Computed values

When BaCu₄As₂ (space group Cmmm) (-1.2% biaxial strain in the (100) plane) is calculated with HSE12s+SOC (remark: doubtful), the strain-induced change in total energy is 2.415 meV atom⁻¹. We ran HSE06 on Al2NP (space group Pmc21) and found that its theoretical smallest valence-to-conduction band gap at the same k-point is 1.575 eV. When ordered Cs₀.₂₅Rb₀.₇₅Cl₂ (space group Cm) is calculated with PBEsol, the atomic volume is 35.3 Å³ per atom. We ran AM05 on chalcopyrite AgTlSe₂ (-2.25% biaxial strain in the (100) plane) and found that its strain-induced change in total energy is 2.937 meV atom⁻¹ and its half-trace of the in-plane stress tensor (compression negative) is -0.715 GPa.